Calculated properties

Compound, Space group, Functional, ⟨ε2^inter⟩ (800–2500 nm)
InTiTe₂, P3̄m1, r²SCAN+rVV10, 12